## cubic BN (F-43m), Pt interstitial
HSE results
closest platinum–nitrogen distance, charge state +2: 1.90 Å